Simulation summary

Within DFT-r2SCAN, an O atom (bonded to 2 In and 2 Zn; 3.47 Å from the defect) at interstitial H (charge +1; as a hydroxyl; nearest metals Zn at 2.5 Å, Zn at 2.6 Å, In at 2.7 Å, Zn at 2.9 Å and Zn at 3.0 Å) in non-crystalline InGaZnO4 formed by cooling at 3 kelvin per picosecond (remark: not checked against measurements; a learned potential made the glass; without the cell's charged background, about 0.2 eV higher per unit of positive charge; with the core hole its sign may differ) is found to have an initial-state O 1s binding-energy shift (relative to its element's mean in the defect-free film) of -0.35 eV and an initial-state O 1s binding-energy shift (relative to the same atom without the defect) of 0.12 eV.